Calculated properties

- tetragonal CMn₃OsTa₂ (P4/mmm): r2SCAN meta-GGA atomic volume 13.2 Å³/atom
- LiNbTeS (R3m): r2SCAN meta-GGA atomic volume 19.3 Å³/atom
- tetragonal Cd₂S₄Si (I-42m): r2SCAN meta-GGA atomic volume 24.8 Å³/atom
- cubic CeMgNi₄ (F-43m): r2SCAN meta-GGA atomic volume 14.1 Å³/atom
- Ca4GeS5 (I4/mmm): HSE06 hybrid DFT atomic volume 22.6 Å³/atom
- Ho2VO4(PO4) (I-4m2): r2SCAN meta-GGA atomic volume 12.4 Å³/atom
- monoclinic O₃RbTeTl (P2₁/c): r2SCAN+rVV10 atomic volume 20.7 Å³/atom
- tetragonal Ni₂Sn₂Tb (P4/nmm): r2SCAN meta-GGA atomic volume 19.1 Å³/atom
- tetragonal BiCa₃F₄ (P4/mmm): r2SCAN+rVV10 atomic volume 17.4 Å³/atom
- rhombohedral B₃Mo (R-3m): r2SCAN meta-GGA atomic volume 8.4 Å³/atom
- rhombohedral Cu₄Li₂Na₂S₅ (R-3m): r2SCAN+rVV10 atomic volume 16.2 Å³/atom
- YReB2 (Pnma): r2SCAN meta-GGA atomic volume 12.6 Å³/atom